Calculated properties

x = 1.75 composition of a-SiOₓ modeled by Si$_{40}$O$_{70}$, reaction Si-Si + HCl → Si-Cl + H-Si of one molecule with one Si-Si bond, selected typical bond: 2.34 Å, target Si coordination: 3 O and 1 Si, leaving Si coordination: 3 O and 1 Si, angles to the bond at the leaving atom: 102°, 115°, 120°; r²SCAN+rVV10 (remark: this method missed its lab check on reaction energies; the glass is a bond-switching model); reaction free energy ΔG (T = 25 °C, p = 1 bar for each gas) 0.57 eV; reaction free energy ΔG (T = 400 °C, p = 1 bar for each gas) 1.19 eV; reaction free energy ΔG (T = 900 °C, p = 1 bar for each gas) 1.98 eV
amorphous phase of HfSiO$_{4}$, reaction Hf-O + CH3OH → Hf-OCH3 + H-O of one molecule with one Hf-O bond, cleavage of one 1.98 Å bond chosen for a low-lying transition state, between an attacked Hf bonded to 6 O and a leaving O bonded to 1 Si and 1 Hf with a bond angle of 142°; r²SCAN+rVV10 (remark: this method missed its lab check on reaction energies; a learned potential made the glass; other bonds change too; the search is unsure in glasses with a metal; the attacked bond doesn't fully break); reaction free energy ΔG (T = 25 °C, p = 1 bar for each gas) -0.64 eV; reaction free energy ΔG (T = 400 °C, p = 1 bar for each gas) 0.11 eV; reaction free energy ΔG (T = 900 °C, p = 1 bar for each gas) 1.06 eV
F-doped silicon oxide (SiOF) with 7 at.% F (amorphous Si$_{36}$F$_{8}$O$_{68}$ model), reaction Si-O + HBr → Si-Br + H-O of one molecule with one Si-O bond, at one 1.59 Å bond picked as typical, with the attacked Si bonded to 1 F and 3 O, and the leaving O to 2 Si at an angle of 153° to the bond; r²SCAN+rVV10 (remark: this method missed its lab check on reaction energies; the glass is a bond-switching model; the attacked bond doesn't fully break); reaction free energy ΔG (T = 25 °C, p = 1 bar for each gas) 1.75 eV; reaction free energy ΔG (T = 400 °C, p = 1 bar for each gas) 2.33 eV; reaction free energy ΔG (T = 900 °C, p = 1 bar for each gas) 3.07 eV
amorphous Zn2SiO4, reaction Si-O + CH3OH → Si-OCH3 + H-O of one molecule with one Si-O bond, at one 1.58 Å bond picked for a low transition state, with the attacked Si bonded to 4 O, and the leaving O to 1 Si and 1 Zn at an angle of 136° to the bond; r²SCAN+rVV10 (remark: this method missed its lab check on reaction energies; a learned potential made the glass; other bonds change too; the search is unsure in glasses with a metal; the attacked bond doesn't fully break; counted from a lower form of the glass); reaction free energy ΔG (T = 25 °C, p = 1 bar for each gas) 0.51 eV; reaction free energy ΔG (T = 400 °C, p = 1 bar for each gas) 1.24 eV; reaction free energy ΔG (T = 900 °C, p = 1 bar for each gas) 2.15 eV
amorphous phase of Hf$_{2}$Si$_{2}$O$_{5}$N$_{2}$, reaction Si-N + HCl → Si-Cl + H-N of one molecule with one Si-N bond, at one Si–N bond (1.7 Å) chosen for its low-lying transition state, where the attacked Si has 3 O and 1 N neighbors and the leaving N has 2 Si and 2 Hf, at 88°, 121° and 142° to the bond; r²SCAN+rVV10 (remark: this method missed its lab check on reaction energies; a learned potential made the glass; the search is unsure in glasses with a metal; the attacked bond doesn't fully break); reaction free energy ΔG (T = 25 °C, p = 1 bar for each gas) 1.00 eV; reaction free energy ΔG (T = 400 °C, p = 1 bar for each gas) 1.59 eV; reaction free energy ΔG (T = 900 °C, p = 1 bar for each gas) 2.35 eV
amorphous Ta2O5, reaction Ta-O + HCl → Ta-Cl + H-O of one molecule with one Ta-O bond, at one 2.01 Å bond picked for a low transition state, with the attacked Ta bonded to 5 O, and the leaving O to 3 Ta at angles of 100° and 141° to the bond; r²SCAN+rVV10 (remark: this method missed its lab check on reaction energies; a learned potential made the glass; the search is unsure in glasses with a metal; the attacked bond doesn't fully break); reaction free energy ΔG (T = 25 °C, p = 1 bar for each gas) 0.68 eV; reaction free energy ΔG (T = 400 °C, p = 1 bar for each gas) 1.28 eV; reaction free energy ΔG (T = 900 °C, p = 1 bar for each gas) 2.05 eV
amorphous phase of La$_{2}$Si$_{2}$O$_{7}$, reaction La-O + CH3OH → La-OCH3 + H-O of one molecule with one La-O bond, one typical site with d(La–O) = 2.74 Å, CN(attacked La) = 7 O, CN(leaving O) = 4 La, ∠La–O–La = 94°, 105° and 133° to this bond; r²SCAN+rVV10 (remark: this method missed its lab check on reaction energies; a learned potential made the glass; other bonds change too; the search is unsure in glasses with a metal); reaction free energy ΔG (T = 25 °C, p = 1 bar for each gas) 1.25 eV; reaction free energy ΔG (T = 400 °C, p = 1 bar for each gas) 1.98 eV; reaction free energy ΔG (T = 900 °C, p = 1 bar for each gas) 2.90 eV
amorphous phase of InGaZnO$_{4}$, reaction Ga-O + HCl → Ga-Cl + H-O of one molecule with one Ga-O bond, one typical bond, r(Ga–O) = 1.84 Å, CN(attacked Ga) = 4 O, CN(leaving O) = 2 Ga + 1 Zn, θ at O = 115°, 122° relative to the bond; r²SCAN+rVV10 (remark: this method missed its lab check on reaction energies; a learned potential made the glass; other bonds change too; the search is unsure in glasses with a metal; the molecule falls apart with no barrier; the attacked bond doesn't fully break; includes a lasting rearrangement of the glass); reaction free energy ΔG (T = 25 °C, p = 1 bar for each gas) 1.61 eV; reaction free energy ΔG (T = 400 °C, p = 1 bar for each gas) 2.23 eV; reaction free energy ΔG (T = 900 °C, p = 1 bar for each gas) 3.04 eV
Si-rich hydrogenated amorphous silicon nitride (a-SiN:H, 13 at.% H, Si$_{52}$N$_{56}$H$_{16}$ supercell), reaction Si-Si + HCl → Si-Cl + H-Si of one molecule with one Si-Si bond, selected typical bond: 2.28 Å, target Si coordination: 2 N and 2 Si, leaving Si coordination: 2 N and 2 Si, angles to the bond at the leaving atom: 86°, 102°, 119°; r²SCAN+rVV10 (remark: this method missed its lab check on reaction energies; the glass is a bond-switching model; other bonds change too; the attacked bond doesn't fully break); reaction free energy ΔG (T = 25 °C, p = 1 bar for each gas) 1.19 eV; reaction free energy ΔG (T = 400 °C, p = 1 bar for each gas) 1.79 eV; reaction free energy ΔG (T = 900 °C, p = 1 bar for each gas) 2.56 eV
phosphosilicate glass with one P to eight Si (modelled as Si32P4O74), reaction Si-O + CH3OH → Si-OCH3 + H-O of one molecule with one Si-O bond, at one 1.61 Å bond picked as typical, with the attacked Si bonded to 4 O, and the leaving O to 2 Si at an angle of 162° to the bond; r²SCAN+rVV10 (remark: this method missed its lab check on reaction energies; the glass is a bond-switching model); reaction free energy ΔG (T = 25 °C, p = 1 bar for each gas) 1.16 eV; reaction free energy ΔG (T = 400 °C, p = 1 bar for each gas) 1.83 eV; reaction free energy ΔG (T = 900 °C, p = 1 bar for each gas) 2.67 eV
OSG (SiCOH) with one methyl group per three Si atoms (modeled as Si$_{30}$C$_{10}$O$_{55}$H$_{30}$), reaction Si-O + H2S → Si-SH + H-O of one molecule with one Si-O bond, for one representative 1.6 Å Si–O bond, attacked Si coordinated by 4 O, leaving O by 2 Si, Si–O–Si angle 145°; r²SCAN+rVV10 (remark: this method missed its lab check on reaction energies; the glass is a bond-switching model); reaction free energy ΔG (T = 25 °C, p = 1 bar for each gas) 1.86 eV; reaction free energy ΔG (T = 400 °C, p = 1 bar for each gas) 2.48 eV; reaction free energy ΔG (T = 900 °C, p = 1 bar for each gas) 3.25 eV
Si$_{42}$C$_{10}$O$_{64}$ model of amorphous silicon oxycarbide containing 9 at.% carbon and no hydrogen, reaction Si-C + HBr → Si-Br + H-C of one molecule with one Si-C bond, Si–C site (1.97 Å, chosen for a low product energy): attacked Si bonded to 3 O, 1 C, leaving C to 4 Si, angles 100°, 110°, 111° relative to the bond; r²SCAN+rVV10 (remark: this method missed its lab check on reaction energies; the glass is a bond-switching model); reaction free energy ΔG (T = 25 °C, p = 1 bar for each gas) -1.70 eV; reaction free energy ΔG (T = 400 °C, p = 1 bar for each gas) -1.10 eV; reaction free energy ΔG (T = 900 °C, p = 1 bar for each gas) -0.31 eV
amorphous phase of TiO$_{2}$, reaction Ti-O + H2S → Ti-SH + H-O of one molecule with one Ti-O bond, at one 2.08 Å bond selected for low transition-state and product energies, attacked Ti coordinated by 5 O, leaving O by 2 Ti, Ti–O–Ti angle 143°; r²SCAN+rVV10 (remark: this method missed its lab check on reaction energies; a learned potential made the glass; other bonds change too; the search is unsure in glasses with a metal; the attacked bond doesn't fully break; includes a lasting rearrangement of the glass); reaction free energy ΔG (T = 25 °C, p = 1 bar for each gas) 0.53 eV; reaction free energy ΔG (T = 400 °C, p = 1 bar for each gas) 1.17 eV; reaction free energy ΔG (T = 900 °C, p = 1 bar for each gas) 1.97 eV
amorphous phase of Y$_{2}$O$_{3}$, reaction Y-O + NH3 → Y-NH2 + H-O of one molecule with one Y-O bond, at one 2.12 Å bond chosen for a low-lying TS, where the attacked Y has 5 O neighbors and the leaving O has 4 Y, at 96°, 98° and 160° to the bond; r²SCAN+rVV10 (remark: this method missed its lab check on reaction energies; a learned potential made the glass; other bonds change too; the search is unsure in glasses with a metal; the attacked bond doesn't fully break); reaction free energy ΔG (T = 25 °C, p = 1 bar for each gas) 0.04 eV; reaction free energy ΔG (T = 400 °C, p = 1 bar for each gas) 0.69 eV; reaction free energy ΔG (T = 900 °C, p = 1 bar for each gas) 1.51 eV
SiBCN (amorphous, 8 at% H, model formula Si$_{28}$B$_{24}$N$_{54}$C$_{8}$H$_{10}$), reaction B-N + CH3OH → B-OCH3 + H-N of one molecule with one B-N bond, for one 1.45 Å bond chosen for a low-energy transition state, attacked B bonded to 3 N, leaving N bonded to 1 H and 2 B at 104° and 118° to that bond; r²SCAN+rVV10 (remark: this method missed its lab check on reaction energies; the glass is a bond-switching model; this glass's gap and easiest reactions may be those of defects; the attacked bond doesn't fully break); reaction free energy ΔG (T = 25 °C, p = 1 bar for each gas) -1.60 eV; reaction free energy ΔG (T = 400 °C, p = 1 bar for each gas) -0.84 eV; reaction free energy ΔG (T = 900 °C, p = 1 bar for each gas) 0.14 eV
amorphous TiSi2O6, reaction Si-O + NH3 → Si-NH2 + H-O of one molecule with one Si-O bond, at one 1.6 Å bond picked as typical, with the attacked Si bonded to 4 O, and the leaving O to 1 Si and 2 Ti at angles of 100° and 151° to the bond; r²SCAN+rVV10 (remark: this method missed its lab check on reaction energies; a learned potential made the glass; other bonds change too; the search is unsure in glasses with a metal; the attacked bond doesn't fully break; includes a lasting rearrangement of the glass); reaction free energy ΔG (T = 25 °C, p = 1 bar for each gas) 1.12 eV; reaction free energy ΔG (T = 400 °C, p = 1 bar for each gas) 1.78 eV; reaction free energy ΔG (T = 900 °C, p = 1 bar for each gas) 2.62 eV
a-Si:H supercell of composition H$_{12}$Si$_{108}$ (hydrogen atomic fraction 10%), reaction Si-Si + H2S → Si-SH + H-Si of one molecule with one Si-Si bond, chosen typical bond 2.29 Å, attacked Si 1×H + 3×Si, leaving Si 4×Si at 103°, 113°, 123° to the bond; r²SCAN+rVV10 (remark: this method missed its lab check on reaction energies; a learned potential made the glass; other bonds change too; some cells of the glass have a lower form; the attacked bond doesn't fully break); reaction free energy ΔG (T = 25 °C, p = 1 bar for each gas) 1.81 eV; reaction free energy ΔG (T = 400 °C, p = 1 bar for each gas) 2.38 eV; reaction free energy ΔG (T = 900 °C, p = 1 bar for each gas) 3.09 eV
amorphous phase of Ta$_{3}$N$_{5}$, reaction Ta-N + HCl → Ta-Cl + H-N of one molecule with one Ta-N bond, one typical site with d(Ta–N) = 2.06 Å, CN(attacked Ta) = 5 N, CN(leaving N) = 4 Ta, ∠Ta–N–Ta = 100°, 112° and 134° to this bond; r²SCAN+rVV10 (remark: this method missed its lab check on reaction energies; a learned potential made the glass; other bonds change too; the search is unsure in glasses with a metal; the molecule splits at another bond first; the attacked bond doesn't fully break); reaction free energy ΔG (T = 25 °C, p = 1 bar for each gas) 2.54 eV; reaction free energy ΔG (T = 400 °C, p = 1 bar for each gas) 3.18 eV; reaction free energy ΔG (T = 900 °C, p = 1 bar for each gas) 4.00 eV
a-SiCN:H with 21 at.% H (modeled as Si$_{46}$N$_{32}$C$_{26}$H$_{28}$), reaction Si-C + HCl → Si-Cl + H-C of one molecule with one Si-C bond, scissile bond 1.94 Å, one site picked for a low-lying TS, Si reaction center bound to 2 N and 2 C, departing C bound to 4 Si at 85°, 91° and 134° from the scissile bond; r²SCAN+rVV10 (remark: this method missed its lab check on reaction energies; the glass is a bond-switching model; this glass's gap and easiest reactions may be those of defects); reaction free energy ΔG (T = 25 °C, p = 1 bar for each gas) 0.54 eV; reaction free energy ΔG (T = 400 °C, p = 1 bar for each gas) 1.14 eV; reaction free energy ΔG (T = 900 °C, p = 1 bar for each gas) 1.91 eV
amorphous phase of GeSe, reaction Ge-Se + HF → Ge-F + H-Se of one molecule with one Ge-Se bond, one typical site, bond length 2.37 Å, attacked Ge bound to 2 Se and 2 Ge, leaving Se bound to 2 Ge with a bond angle of 107°; r²SCAN+rVV10 (remark: this method missed its lab check on reaction energies; a learned potential made the glass); reaction free energy ΔG (T = 25 °C, p = 1 bar for each gas) 0.85 eV; reaction free energy ΔG (T = 400 °C, p = 1 bar for each gas) 1.38 eV; reaction free energy ΔG (T = 900 °C, p = 1 bar for each gas) 2.07 eV
amorphous phase of As$_{2}$Se$_{3}$, reaction As-Se + HF → As-F + H-Se of one molecule with one As-Se bond, for one representative 2.4 Å As–Se bond, attacked As coordinated by 3 Se, leaving Se by 2 As, As–Se–As angle 106°; r²SCAN+rVV10 (remark: this method missed its lab check on reaction energies; a learned potential made the glass); reaction free energy ΔG (T = 25 °C, p = 1 bar for each gas) 0.75 eV; reaction free energy ΔG (T = 400 °C, p = 1 bar for each gas) 1.25 eV; reaction free energy ΔG (T = 900 °C, p = 1 bar for each gas) 1.88 eV
amorphous organosilica (SiCOH) with a quarter of its siloxane linkages replaced by Si-CH$_{2}$-Si (represented by Si$_{32}$C$_{16}$O$_{48}$H$_{32}$), reaction Si-O + CH3OH → Si-OCH3 + H-O of one molecule with one Si-O bond, one representative site, d(Si–O) = 1.62 Å, ∠Si–O–Si = 133°, attacked Si bound to 3 O + 1 C, leaving O to 2 Si; r²SCAN+rVV10 (remark: this method missed its lab check on reaction energies; the glass is a bond-switching model); reaction free energy ΔG (T = 25 °C, p = 1 bar for each gas) 1.68 eV; reaction free energy ΔG (T = 400 °C, p = 1 bar for each gas) 2.39 eV; reaction free energy ΔG (T = 900 °C, p = 1 bar for each gas) 3.30 eV
amorphous phase of GeSe$_{2}$, reaction Se-Se + H2 → Se-H + H-Se of one molecule with one Se-Se bond, at one 2.41 Å bond picked for a low transition state, with the attacked Se bonded to 1 Ge and 1 Se, and the leaving Se to 1 Se and 1 Ge at an angle of 96° to the bond; r²SCAN+rVV10 (remark: this method missed its lab check on reaction energies; a learned potential made the glass; other bonds change too); reaction free energy ΔG (T = 25 °C, p = 1 bar for each gas) 0.37 eV; reaction free energy ΔG (T = 400 °C, p = 1 bar for each gas) 0.80 eV; reaction free energy ΔG (T = 900 °C, p = 1 bar for each gas) 1.35 eV
amorphous phase of Zr$_{2}$Al$_{2}$O$_{7}$, reaction Al-O + HCl → Al-Cl + H-O of one molecule with one Al-O bond, at one 1.78 Å bond chosen for a low-energy saddle point, where the Al under attack has 4 O neighbours and the leaving O has 1 Al and 2 Zr, its other bonds lying at 93° and 104° to this one; r²SCAN+rVV10 (remark: this method missed its lab check on reaction energies; a learned potential made the glass; other bonds change too; the search is unsure in glasses with a metal; the molecule falls apart with no barrier; the attacked bond doesn't fully break); reaction free energy ΔG (T = 25 °C, p = 1 bar for each gas) 0.52 eV; reaction free energy ΔG (T = 400 °C, p = 1 bar for each gas) 1.14 eV; reaction free energy ΔG (T = 900 °C, p = 1 bar for each gas) 1.96 eV